According to revTPSS, Li3Zn5Ag6 intermetallic [Amm2] (remark: doubtful: it includes the strain energy of another functional's geometry) has a ΔE_f of -0.1 eV/atom. According to HSE, Ge at the C position (Ge_C) (next to 3 Nb and 3 Ta) in vanadium niobium tantalum carbide (VNb2TaC4) [R-3m] (sublattice concentration 1/16) has a ΔE_sub of 4.3 eV. According to GGA-PBEsol, B1 titanium carbide has a lattice parameter a of 4.293 angstrom. When it is measured, a = 4.327 Å (NaCl type, bulk). At the GGA-PBEsol level, the (100) face of erbium iridium silicide (ErIr2Si2) [I4/mmm] (d_slab = 4.0 Å) shows a mean nearest-neighbour (NN) spacing of 2.435 angstrom, a film thickness (nucleus to nucleus) of 2.364 angstrom and a smallest interatomic separation of 2.315 angstrom. At the GGA-PBEsol level, the (001) face of cobalt silver selenide (Co4AgSe8) [F-43m] (d_slab = 14.9 Å) shows a workfunction of 5.2 eV. At the DFT-LDA level, the (10-10) face of magnesium cadmium zinc selenide (MgCdZnSe3) [P63mc] (d_slab = 10.8 Å) (remark: doubtful: it includes the strain energy of another functional's geometry) shows a surface energy of 0.5 J m⁻². At the PBEsol+D3 level, a neutral missing Sr atom (VSr) in BaSrPBr [R3m] (cell size N_atoms = 28) shows a net μ_spin per cell of 2 Bohr magnetons and a maximum site-projected spin moment of 0.520 Bohr magnetons. According to rev-vdW-DF2, the (110) face of FeCo2Ga intermetallic [Fm-3m] (d_slab = 8.0 Å) (remark: doubtful) has a spin polarisation near the Fermi level of -23.27 %. At the GGA-PBEsol level, the (010) face of titanium vanadium nitride (Ti2VN3) [P21/m] (d_slab = 8.8 Å) shows a calculated band gap of 0.0 eV. At the PBEsol+DMFT level, VMo2 intermetallic [I4/mmm] shows a highest long-lived on-site d-electron moment in the paramagnetic (PM) phase of 0.107 Bohr magnetons and a largest instantaneous d-shell magnetic moment of 1.816 Bohr magnetons. According to DFT-LDA, a neutral missing Ir atom (VIr) (10-fold site) in Y4Ir4Ga intermetallic [C2/m] (cell size N_atoms = 27) has a DOS near E_F (about ±0.4 eV) of 0.601 states/eV per atom. At the HSE level, the (11-20) face of barium tin telluride (Ba2SnTe3) [P-3m1] (d_slab = 4.8 Å) shows a calculated band gap of 2.3 eV.